Calculated properties

| Compound | Method | Remark | std. dev. over samples of the +2/0 transition energy level, most stable site for each charge [eV] |
|---|---|---|---|
| vacant O site in amorphous InGaZnO4 (3 K/ps quench) | HSE06 (relaxed in HSE06) | a learned potential made the glass; not checked against measurements; the RPA puts such levels lower in energy; some of its traps are shallow in r2SCAN, and may ionise in a larger cell | 0.18 |